DFT results

NdAu2Al2 (P4/nmm), (112) surface by the study of adsorption in HSE06 (starting from r²SCAN's structures) → energy of adsorption of COOH from the Heyd–Scuseria–Ernzerhof (HSE06) functional -1.68 eV, HSE06-calculated ΔΔE_ads(COOH − HCOO) 1.407 eV, energy of adsorption of HCOO from the Heyd–Scuseria–Ernzerhof (HSE06) functional -3.09 eV
LiNiCu2 (021) (Cmmm) by the study of adsorption in HSE06 (starting from r²SCAN's structures) → energy of adsorption of COOH from the Heyd–Scuseria–Ernzerhof (HSE06) functional -2.00 eV, HSE06-calculated ΔΔE_ads(COOH − HCOO) 0.341 eV, energy of adsorption of HCOO from the Heyd–Scuseria–Ernzerhof (HSE06) functional -2.34 eV
AgSn2As3 (010) (Cc) by the study of adsorption in HSE06 (starting from r²SCAN+rVV10's structures) → energy of adsorption of COOH from the Heyd–Scuseria–Ernzerhof (HSE06) functional -0.39 eV, HSE06-calculated ΔΔE_ads(COOH − HCOO) 0.342 eV, energy of adsorption of HCOO from the Heyd–Scuseria–Ernzerhof (HSE06) functional -0.73 eV
CaAg5Al7 (101) (Imm2) by the study of adsorption in HSE06 (starting from r²SCAN's structures) → energy of adsorption of COOH from the Heyd–Scuseria–Ernzerhof (HSE06) functional -1.30 eV